First-principles data

Se3 Sn1 Te1 W1 (#12) by LDA (remark: doubtful: it includes the strain energy of another functional's geometry) => energy of mixing from WSnTe4 and WSnSe4 in the Imma structure -7.928 meV/atom